DFT results

1. Si(111), with one Cl on each top Si atom, etch step (*Si)2SiCl2 + HCl(g) → (*Si)SiCl3 + *SiH (HCl breaking the Si-Si back bond; once the site has reacted with 1 HCl), 1.15 nm² cell: transition-state theory on ωB97M-V//r²SCAN+rVV10 (remark: r2SCAN+rVV10 missed its lab check on barriers; includes the strain of a crowded layer) base-10 logarithm of the forward rate per unoccupied site in s⁻¹, from the gas at 1 Torr, 25 °C -44.7, base-10 logarithm of the forward rate per unoccupied site in s⁻¹, from the gas at 1 Torr, 250 °C -24.2, base-10 logarithm of the forward rate per unoccupied site in s⁻¹, from the gas at 1 Torr, 600 °C -13.2, log10 of the kinetic constant in s⁻¹ for the adsorbed molecule passing over the barrier at 25 °C -38.4
2. hydroxylated α-cristobalite SiO2(101) (4.9 OH/nm², single silanols), etch step (*O)3Si(SH) + H2O(g) → (*O)3Si(OH) + H2S(g) (H2O replacing SH), periodic slab with a lateral area of 1.63 nm²: transition-state theory on HSE06-D3(BJ)//r²SCAN+rVV10 with a ωB97M-V cluster correction (remark: r2SCAN+rVV10 missed its lab check on barriers; a higher saddle may lie on the way) log10 of the forward rate per vacant site (s⁻¹) from the gas at a reactant partial pressure of 1 Torr and 250 °C -5.1, log10 of the forward rate per vacant site (s⁻¹) from the gas at a reactant partial pressure of 1 Torr and 600 °C -2.2, log base 10 of the per-second reaction rate constant of the adsorbed species at 25 °C -10.7, log base 10 of the per-second reaction rate constant of the adsorbed species at 250 °C -0.8, log base 10 of the per-second reaction rate constant of the adsorbed species at 600 °C 4.5
3. Si0.5Ge0.5(100)-(2×1), with one H on each dimer atom, etch step (*Ge)(*GeH)(*Si)SiF + HF(g) → (*Ge)(*GeH)SiF2 + *SiH (HF breaking the Si-Si back bond), at the Si that starts bonded to F at 1.61, Si at 2.36, Ge at 2.40 and Ge at 2.46 Å, whose 2.36 Å bond breaks, 1.22 nm² cell: transition-state theory on rev-vdW-DF2//r²SCAN+rVV10 (remark: r2SCAN+rVV10 missed its lab check on barriers; one random arrangement of the alloy) log10 of the forward rate per vacant site (s⁻¹) from the gas at a reactant partial pressure of 1 Torr and 25 °C -14.6, log10 of the forward rate per vacant site (s⁻¹) from the gas at a reactant partial pressure of 1 Torr and 250 °C -7.0, log10 of the forward rate per vacant site (s⁻¹) from the gas at a reactant partial pressure of 1 Torr and 600 °C -2.9, log base 10 of the per-second reaction rate constant of the adsorbed species at 25 °C -10.3, log base 10 of the per-second reaction rate constant of the adsorbed species at 250 °C -0.5, log base 10 of the per-second reaction rate constant of the adsorbed species at 600 °C 4.7
4. H/Ge(100)-(2×1) with H-Ge-Ge-H dimers, etch step (*Ge)2(*GeH)GeH + HF(g) → (*Ge)2(*GeH)GeF + H2(g) (HF replacing H), periodic slab with a lateral area of 1.28 nm²: transition-state theory on rev-vdW-DF2//r²SCAN+rVV10 (remark: r2SCAN+rVV10 missed its lab check on barriers) log10 of the forward rate per vacant site (s⁻¹) from the gas at a reactant partial pressure of 1 Torr and 25 °C -13.7, log10 of the forward rate per vacant site (s⁻¹) from the gas at a reactant partial pressure of 1 Torr and 250 °C -6.2, log10 of the forward rate per vacant site (s⁻¹) from the gas at a reactant partial pressure of 1 Torr and 600 °C -2.1, log base 10 of the per-second reaction rate constant of the adsorbed species at 25 °C -7.8, log base 10 of the per-second reaction rate constant of the adsorbed species at 250 °C 0.9